According to HSEsol, CdHg6Te7 (space group Cm) has a calculated gap between filled and empty levels of 0.093 eV.
At the SevenNet-l3i5+D3(BJ) (machine-learned potential) level, HfPt<sub>2</sub>S<sub>2</sub>Se<sub>4</sub> (space group C2/m) shows a shear modulus (Hill average) of 20.33 GPa, a Young's modulus (Hill average) of 53.77 GPa and a Poisson's ratio (Hill average) of 0.322.
According to HISS, the perovskite CrO<sub>3</sub>Sc (0 0 1) surface (thickness t = 5.0 Å) (remark: not the ground state) has a largest spin moment on one atom of 2.534 μB.
At the DFT-LDA level, a neutral Sn vacancy in N<sub>4</sub>Sc<sub>2</sub>SnZn (space group Pm) (32 atoms per supercell, pure elements as reference) (remark: doubtful: it includes the strain energy of another functional's geometry) shows a formation energy of 7.8 eV.
According to MACE-MPA-0+D3(BJ) (machine-learned potential), HfO<sub>8</sub>SiSn<sub>2</sub> (space group Immm) has a shear modulus (Hill average) of 96.75 GPa, a Young's modulus (Hill average) of 250.3 GPa, a Poisson's ratio (Hill average) of 0.294, a longitudinal speed of sound in a polycrystal of 6.871 km/s, a transverse speed of sound in a polycrystal of 3.714 km/s and an elastic Debye temperature of 550.2 K.
According to DFT (PBEsol), the (100) surface of InAl2AsSb2 (space group Imm2) (10.8 Å film) has a calculated smallest direct gap of 1.013 eV.
According to DFT (PBEsol), a neutral Al vacancy (next to 6 Al, 4 Ni and 4 Pt) in RuPtNi2Al4 (space group P4mm) (32-atom cell) has a density of states within about 0.4 eV of the Fermi level of 0.404 states/eV per atom.
At the DFT (PBEsol) level, a thin (101)-oriented layer of Mg<sub>5</sub>Zr<sub>4</sub> (~8 Å slab cut parallel to {103} of the tetragonal parent structure, with In occupying the outermost Mg sites) shows a mean distance to the nearest neighbour of 2.936 Å, a height between the outermost atoms of 5.479 Å and a distance from a replaced site to the nearest atom of the rest of the film of 2.929 Å.